Computed values

Q: What does DFT-r2SCAN give for the magnesium zinc nitride MgZn$_{2}$N$_{2}$ (P$\bar{3}$m1)?
A: The electron mass m* in the basal (ab) plane is 0.12 m_0 and the electron effective mass along the c axis is 0.11 m_0.

Task: estimate the DFT-r2SCAN result for Ba2LaO6Ru (C2/m, #12).
Answer: electron effective mass along b 0.71 m_0 and electron effective mass along the c axis 0.79 m_0